PBE0-D3(BJ) run on gaseous MoOBr2 finished: Mo-Br distance (centre to ligand) = 2.412 Å, Mo-O distance (centre to ligand) = 1.64 Å, intrinsic atomic orbital charge on the central Mo = 1.18 e, Bader charge on the central Mo = 1.78 e
scalar-relativistic ωB97M-V run on isolated neutral Mn–Ir atom pair, lowest-energy electronic solution found, classical scattering integral over the repulsive part of the pair potential, energy as E_CM (remark: not checked against measurements) finished: momentum-transfer cross section (at 100 eV) = 4.01 Å², momentum-transfer cross section (at 300 eV) = 2.66 Å², momentum-transfer cross section (at 1000 eV) = 1.56 Å², momentum-transfer cross section (at 3000 eV) = 0.865 Å²
r²SCAN run on amorphous In-Ga-Zn oxide (In:Ga:Zn = 4:2:3), O atom (bonded to 1 In and 2 Ga; 3.86 Å from the defect) at interstitial H (charge +1; as a hydroxyl; nearest metals In at 2.6 Å, In at 2.7 Å, Zn at 2.9 Å, In at 3.2 Å and In at 3.3 Å) (remark: not checked against measurements; a learned potential made the glass; without the cell's charged background, about 0.2 eV higher per unit of positive charge; with the core hole its sign may differ) finished: initial-state O 1s binding-energy shift (relative to its element's mean in the defect-free film) = 0.85 eV, initial-state O 1s binding-energy shift (relative to the same atom without the defect) = 0.05 eV
r²SCAN run on Ta [Im-3m], in uniaxial strain normal to (110), lateral lattice held (remark: past the first instability in r2SCAN) finished: volume change (at 9% tensile strain) = 9.0 %, volume change (at 12% tensile strain) = 12.0 %, volume change (at 15% tensile strain) = 15.0 %, volume change (at 18% tensile strain) = 18.0 %, volume change (at 21% tensile strain) = 21.0 %, volume change (at 24% tensile strain) = 24.0 %
scalar-relativistic ωB97M-V run on isolated neutral B–K atom pair, lowest electronic state found, relative to the separated-atom limit (remark: not checked against measurements) finished: interaction energy (2.2 Å apart) = -0.369 eV
PBE0-D3(BJ)//ωB97X-D3(BJ) run on gas-phase dissociation MoO(NMe2) → MoO + NMe2 (remark: not checked against measurements) finished: bond dissociation energy at 0 K = 3.52 eV
r²SCAN+rVV10 run on amorphous TiO2 with 4.1 OH per nm², inhibitor layer of bis(dimethylamino)dimethylsilane (bound by SiMe2(NMe2)2 + H* → SiC4H12N* + C2H7N), 1.46 nm² cell (remark: this method missed its lab check on layers' densities and losses; one patch of a glass that a learned potential made) finished: saturation coverage (until sites run out or further molecules gain over 0.6 eV less than the first) = 2.0 molecules per nm²
ωB97M-V/SMD//B3LYP-D4 run on aqueous cleavage of the Si-N bond of SiF-NH at a corner of the cage Si4(NH)6, whose other corners bear H (a cluster model of silicon nitride) by acid hydrolysis with H3O⁺, 3 additional explicit H₂O, etchant at 1 mol L⁻¹, associative reaction path (remark: this method missed its lab check; the change with temperature is unreliable; ωB97M-V's Si-N barriers are far below those from measured etch rates) finished: Gibbs energy barrier at 80 °C (largest rise from the reactants or any minimum reached first) = 24.0 kJ/mol, log10 of the Eyring rate per bond in s⁻¹ (80 °C, 1 mol/L of etchant) = 9.3, Gibbs energy barrier at 160 °C (largest rise from the reactants or any minimum reached first) = 39.9 kJ/mol, log10 of the Eyring rate per bond in s⁻¹ (160 °C, 1 mol/L of etchant) = 8.1
ωB97X-D3(BJ) run on gas-phase reaction Hf(MeCp)2(CH3)2 + SiH3NHSiH3 → Hf(N(SiH3)2)(MeCp)(CH3)2 + MeCpH, second reactant: a molecular model of an imide bridge; surface modeled: silicon nitride; MeCpH: 1-methylcyclopentadiene finished: H-N distance (reacting bond in the second reactant) = 1.01 Å, H-N Mayer bond order (reacting bond in the second reactant) = 0.91
HSE06 (relaxed in HSE06) run on oxygen interstitial (O_i) in amorphous Ga2O3, at a site where it relaxes in charge state 0 to a peroxide ion, with O–Ga bonds of 1.89 and 2.02 Å on one O and 1.88 and 2.05 Å on the other (remark: a learned potential made the glass; not checked against measurements, and a related check on crystals missed; one site in one model) finished: transition level below conduction band (0/-1) = 1.16 eV, transition level below conduction band (-1/-2) = 2.29 eV, transition level above valence band (0/-2) = 1.72 eV, transition level above valence band (0/-1) = 2.29 eV, transition level above valence band (-1/-2) = 1.16 eV
RPBE//rev-vdW-DF2 run on MoO2Cl2* + H* → MoO2Cl* + HCl* on Mo(321) predosed to 10.8 H per nm², surface cell area 1.11 nm² (remark: a pose with a barely broken bond is lower; an adsorbed state may be short-lived; it may split as it lands; the layer rearranges into a higher form than its reference, and a lower one may exist; only an estimate, as no saddle converged) finished: activation barrier from the separately adsorbed reactants = 1.74 eV
transition-state theory on r²SCAN+rVV10 run on hydroxylated m-ZrO2(-111), bridging OH coverage 4.5 nm⁻², reaction O-H* + Ru(EtCp)2 → O-Ru(EtCp)* + EtCpH (Ru(EtCp)2 = bis(ethylcyclopentadienyl)ruthenium) at a full inhibitor layer of bis(dimethylamino)dimethylsilane (bound by SiMe2(NMe2)2 + H* → SiC4H12N* + C2H7N; 2.3 per nm²), less one molecule per cell,, at a gas pressure of 10 Pa, in a 1.33 nm² simulation cell (remark: not checked against measurements; with estimated vibrations) finished: Arrhenius activation energy of the reaction from the adsorbed state (250 °C) = 2.65 eV, log10 of the prefactor of the reaction from the adsorbed state in s⁻¹ (250 °C) = 12.5, log10 of the rate constant of the reaction from the adsorbed state in s⁻¹ (250 °C) = -13.0, log10 of the reverse rate constant in s⁻¹ (250 °C) = 5.4, log10 of the reaction probability per collision (250 °C) = -21.0
transition-state theory on r²SCAN+rVV10 run on amorphous HfO2 with 6.7×10¹⁴ OH/cm², HfCl4 adsorbed on a full inhibitor layer of butanethiol (bound by BuSH + OH* → C4H9S* + H2O; 3.3 per nm²), less one molecule per cell,, at a gas pressure of 10 Pa, in a 1.19 nm² simulation cell (remark: not checked against measurements; one patch of a glass that a learned potential made; with estimated vibrations) finished: log10 of the equilibrium fractional coverage by the intact molecule, ignoring reactions (250 °C) = 0.0
LC-ωPBE-D3(BJ)/SMD//B3LYP-D4 run on Si–N bond cleavage by H3PO4 together with H3O⁺ in the silicon nitride cluster model Si(OH)3-NH2 in aqueous solution, associative route in 1 M pre-associated etchant with 3 extra explicit solvent waters (remark: this method missed its lab check) finished: Gibbs energy of the reactant complex relative to the separated reactants (25 °C) = -18.8 kJ/mol, Gibbs energy of the first transition state relative to the separated reactants (Si-O forms, 25 °C) = -11.4 kJ/mol, Gibbs energy of the intermediate relative to the separated reactants (adduct, 25 °C) = -45.2 kJ/mol, Gibbs energy of the second transition state relative to the separated reactants (Si-N breaks and H transfer, 25 °C) = -16.5 kJ/mol, Gibbs energy of the product complex relative to the separated reactants (25 °C) = -94.8 kJ/mol
a collision-limit estimate on r²SCAN-D4//PBE0-D3(BJ) run on gas-phase reaction In(dmae) → In + dmae, dmae: 2-dimethylaminoethoxo (remark: not checked against measurements; spin-orbit coupling is treated only roughly) finished: log10 of an upper bound on the high-pressure rate constant in s⁻¹ (200 °C) = -20.8, log10 of an upper bound on the high-pressure rate constant in s⁻¹ (300 °C) = -14.2, log10 of an upper bound on the high-pressure rate constant in s⁻¹ (400 °C) = -9.6
HISS run on beta-silicon nitride, Rh-for-Si substitution, total magnetization (μB): 0 for q = +1, 1 for q = 0 finished: mass-weighted displacement ΔQ between the charge states (+1/0) = 1.56 amu^½ Å, largest displacement of an atom between the charge states (+1/0) = 0.12 Å
HSE06-D3(BJ)//r²SCAN+rVV10 run on SiOCH model surface of methylated a-SiO2 (2.8 Si-CH3/nm², 1.4 OH/nm²), reaction OH* + Si(nBu)(OH)3 → C4H11O3Si* + H2O (Si(nBu)(OH)3 = butyltrihydroxysilane), 1.45 nm² supercell (remark: not checked against measurements; one patch of a glass that a learned potential made; the slab may have a lower form) finished: reaction energy (from the separated reactants to the adsorbed products) = -1.03 eV, reaction energy (from the separated reactants to the separated products) = -0.75 eV, desorption energy of the gaseous product = 0.28 eV
B2GP-PLYP-D3(BJ)//ωB97X-D3(BJ) run on I⁺ fragment ion production via e⁻ + TiCl3I → TiCl3 + I⁺ + 2e⁻ in the gas phase (remark: not checked against measurements; includes a large, rough spin-orbit shift) finished: thermochemical threshold energy at 0 K = 12.98 eV
r²SCAN run on wurtzite-type GaN with magnesium substituted on 37.5% and tungsten on 12.5% of the cation sites, single-domain, fully relaxed Ga24Mg18W6N48 supercell, one special quasi-random structure (remark: not checked against measurements; the gap is narrow, which makes responses unsure) finished: piezoelectric constant e33 = 1.41 C/m², piezoelectric constant e31 = -0.29 C/m², piezoelectric constant e15 = -0.21 C/m², piezoelectric constant e31,f of a clamped film = -0.92 C/m²
ωB97M-V//ωB97X-D3(BJ) run on gaseous FeBr2(CO), name: dibromo(carbonyl)iron finished: change in the cation's energy on relaxing from the neutral's geometry = -0.24 eV, change in the anion's energy on relaxing from the neutral's geometry = -0.62 eV
ωB97M-V//ωB97X-D3(BJ) run on O⁺ fragment ion production via e⁻ + NbO2(OH) → NbO(OH) + O⁺ + 2e⁻ in the gas phase (remark: not checked against measurements) finished: thermochemical threshold energy at 0 K = 20.47 eV
transition-state theory on r²SCAN+rVV10 (no better than guessing on published processes) run on bare Ru(0001) versus amorphous HfO2 with 6.7 OH per nm², initial uptake of (1-ethyl-1,4-cyclohexadiene)(ethylbenzene)ruthenium with no inhibitor, precursor at 10 Pa (remark: this method missed its lab check on sticking probabilities; first steps on ideal surfaces, not a film's selectivity; one patch of a glass that a learned potential made; the limits are for a further step that takes 1 s or no time; this approach missed its lab check on selectivity; uptake on HfO2 may be too low; uptake on Ru(0001) may be too high) finished: lower limit of log10 of the uptake rate on Ru(0001) over that on HfO2 (150 °C) = 0.0, lower limit of log10 of the uptake rate on Ru(0001) over that on HfO2 (250 °C) = 7.6, lower limit of log10 of the uptake rate on Ru(0001) over that on HfO2 (350 °C) = 7.4, upper limit of log10 of the uptake rate on Ru(0001) over that on HfO2 (150 °C) = 10.3, upper limit of log10 of the uptake rate on Ru(0001) over that on HfO2 (250 °C) = 12.2, upper limit of log10 of the uptake rate on Ru(0001) over that on HfO2 (350 °C) = 13.5
HSE run on missing O atom with H added, near the boundary of amorphous HfO2 on amorphous InGaZn4O7, in the amorphous InGaZn4O7, 0.9 Å away from interface 2 (remark: one site in one model; one charge is only metastable; the glass itself may hold the carrier; the passivant doesn't stay bonded at the defect; a nearby site is lower; a lower state of another sort isn't counted; includes a wider rearrangement of the stack; this method missed its lab check) finished: transition level above valence band of amorphous InGaZn4O7 (+2/+1) = 2.72 eV
transition-state theory on HSE06-D3(BJ)//r²SCAN+rVV10 run on Si(100)-(2×1):NH2,H (one pair per dimer, NH2 confined to one side of the dimer row), reaction C4H9S* → C4H8 + SH* at a full inhibitor layer of butanethiol (bound by BuSH + NH2* → C4H9S* + NH3; 3.4 per nm²), 1.18 nm² supercell (remark: r2SCAN+rVV10 missed its lab check on layers' densities and losses) finished: Arrhenius activation energy of the forward reaction (250 °C) = 2.60 eV, log10 of the rate constant of the forward reaction in s⁻¹ (250 °C) = -10.3, log10 of the reverse rate constant in s⁻¹ (250 °C) = -5.6, Arrhenius activation energy of desorption of the gaseous product (250 °C) = 0.38 eV, log10 of the rate constant of desorption of the gaseous product in s⁻¹ (250 °C) = 11.9